Computed values

Formula; System; Theory; Remark; Harmonic wavenumber [cm^-1]
H–Si(100)(2×1) with one Si–H bond per dimer atom; "band of the wag of CH2 bonded to C and Si (mixed with the rock of CH3 bonded to C; one mode per cell) at the reacting site after the step Si-H* + Si(nPr)Cl3 → Si-Si(nPr)Cl2* + HCl, 1.2 nm² surface cell"; DFT-PBEsol; the product may have lower forms; 1155